| Formula | Symmetry | Method | Real part of the dielectric function at 633 nm | Imaginary part of the dielectric function at 633 nm |
|---|---|---|---|---|
| tetragonal LaIrPdSi2 | I-4m2, no. 119 | r2SCAN | 0.16 | 15 |
| Ba3Ag2In4 | C2/m | r2SCAN | -4.6 | 15 |
| Y3Ni2IrIn3 | P-62m | r2SCAN | 0.62 | 15 |
| cubic HfOs | Pm-3m, no. 221 | r2SCAN | 23 | 17 |
| tetragonal HfZr4Ru5 | P4/mmm, no. 123 | r2SCAN | 5.0 | 24 |
| MgZn5Ga2 | Immm | r2SCAN | -15 | 30 |
| monoclinic Y6GaP2S3 | C2/m, no. 12 | r2SCAN | 1.2 | 6.8 |
| La3Cu2 | P4/mbm | r2SCAN | -12 | 14 |
| tetragonal Sc2RuCu | P4/mmm, no. 123 | r2SCAN | -0.29 | 16 |
| tetragonal PrMo2Si2C | P4/mmm, no. 123 | r2SCAN | 0.88 | 22 |
| tetragonal Mg3Rh4Sn | P4/mmm, no. 123 | r2SCAN | -3.4 | 17 |
| Hf3TiIr12 | P4/mmm | r2SCAN | 9.0 | 22 |